Computed values

Compound & Space group & System & Functional & Remark & Result \\
\hline
InSnIBr2 & C2/m & - & PET-MAD-S 1.6 (machine-learned potential) & - & atomic volume 39 Å3/atom \\
CdPb3S2Se2 & Pmm2 & - & DFT-r2SCAN & - & formation energy per atom -0.7 eV/atom \\
NaYOsH6 & F-43m & - & DFT-PBEsol & - & bulk modulus K 73 GPa \\
CaLaAgSeTe2 & Cmcm & - & DFT-HSE06 & - & theoretical density 5.824 g cm⁻³; mean nearest-neighbor separation 2.857 angstrom; cell parameter a 4.401 angstrom; b 14.35 angstrom; c-axis lattice parameter 11.21 angstrom; mean distance between the calcium site and the 9 closest atoms 3.430 angstrom \\
AuGaO2 & P6_3/mmc & - & r2SCAN-L & - & formation energy per atom -1.3 eV/atom \\
LiNbO3-type ZnGeO3 & R3c & - & DFT (LDA) & - & direction-averaged optical dielectric constant 4.696; static refractive index n(0) averaged over directions 2.167; birefringence (n_e − n_o) -0.018 \\
C11b Cr2Al & - & +0.8% isotropic strain within the (110) plane & TM & - & average DOS within approximately ±0.2 eV of the Fermi level 0.833 states/eV per atom; ⟨v_F⟩ 2.802 10⁵ m/s; energy relative to the unstrained structure 1.934 meV/atom; mean biaxial stress (tension positive) 3.117 GPa \\
In2SbAlAs4 & R3m & - & DFT (LDA) & doubtful: it includes the strain energy of another functional's geometry & formation energy per atom 0.0 eV/atom \\
ordered Mg0.75Zn0.25S0.25Te0.75 & R3m & - & DFT-PBEsol & - & static k value 9 \\
Sc2TiGaC & P4/mmm & - & PET-OMat-S (machine-learned potential) & - & formation energy per atom -0.7 eV/atom \\
BaAu3Si & R3m & - & PBEsol+SOC & doubtful: it includes the strain energy of another functional's geometry & formation energy per atom -0.5 eV/atom \\
ordered KSbS0.5TeSe0.5 & P1 & - & DFT-HSE06 & - & cell parameter a 6.682 angstrom; b 6.857 angstrom; c-axis lattice parameter 7.431 angstrom; theoretical density 3.811 g cm⁻³; mean nearest-neighbor separation 2.778 angstrom; average bond length from K to its 5 closest atoms 3.430 angstrom \\
ScNb2Mn3 & P4/mmm & - & r2SCAN+SOC & doubtful: the cells may be in different spin or electronic states, so their differences needn't come from the stated change & average DOS within approximately ±0.2 eV of the Fermi level 1.035 states/eV per atom; largest on-site spin moment 2.795 μ_B; largest magnitude of the atomic orbital moment μ_L 0.018 μ_B \\
TaNi6Cd & P4/mmm & - & DFT-r2SCAN & without LO-TO splitting & highest optical phonon frequency at Γ 260 cm-1 \\
KHS (potassium bisulfide) & R3m & - & optPBE-vdW & - & atomic volume 23 Å3/atom \\
HgPb2Cl4 & C2/m & - & DFT-PBEsol & - & bulk modulus K 10 GPa \\
La2Cr2O3Se2 & I4/mmm & in the unit cell of La2Cr2O3S2 & PBEsol+U & - & average DOS within approximately ±0.2 eV of the Fermi level 0.123 states/eV per atom; spin polarization P close to the Fermi level 100 %; largest on-site spin moment 3.777 μ_B \\
LaAg2Pt3 & Cmmm & - & MACE-MPA-0 (machine-learned potential) & - & formation energy per atom -0.5 eV/atom \\
CrPdFe3Ni & R3m & - & DFT-r2SCAN & - & atomic volume 13 Å3/atom \\
BiBr3 & C2/m & -0.5% biaxial strain in the (001) plane & r2SCAN+rVV10 & without LO-TO splitting & highest optical phonon frequency at Γ 169 cm-1 \\
ScIn2N3 & P-3m1 & -1.5% isotropic strain within the (0001) plane & DFT-PBEsol & doubtful & direction-averaged optical dielectric constant 9.383; static refractive index n(0) averaged over directions 3.063 \\
W2TiMoTe8 & Pmm2 & - & rVV10 & - & formation energy per atom -0.1 eV/atom \\
SiGe & Amm2 & - & GFN1-xTB (tight binding) & - & atomic volume 23 Å3/atom \\
PbCd4SeTe4 & R3m & - & DFT-PBEsol & - & conduction-band effective mass 0.28 mₑ \\
ordered Cd0.2Hg0.8Se & Imm2 & - & Stillinger-Weber (force field) & - & bulk modulus K 52 GPa \\
Zr3NiCu2Al3 & P-62m & - & DFT-HSE06 & - & lowest optical phonon frequency at Γ (imaginary shown as negative) 144.1 cm-1 \\
Hf2N2Se & P-3m1 & - & DFT-r2SCAN & - & formation energy per atom -2.0 eV/atom \\
Ga6AlP3As4 & R3m & - & DFT-PBEsol & without LO-TO splitting & highest optical phonon frequency at Γ 382 cm-1 \\
Ga2AlBP4 & Amm2 & uniaxial strain ε = -3% along [010] & DFT-r2SCAN & doubtful & direction-averaged optical dielectric constant 9.280; static refractive index n(0) averaged over directions 3.046 \\
Sc2AsTe & P63/mmc & -3% biaxial strain in the (0001) plane, other dimensions held & PET-OMat-S (machine-learned potential) & without LO-TO splitting & highest optical phonon frequency at Γ 268 cm-1 \\
Ge2N2O & Imm2 & - & DFT-r2SCAN & - & calculated E_gap 3.2 eV \\
TiPt2Se4Te2 & P-3m1 & uniaxial strain ε = -1% along [11-20] & DFT-PBEsol & - & average DOS within approximately ±0.2 eV of the Fermi level 0.429 states/eV per atom; largest on-site spin moment 0.000 μ_B \\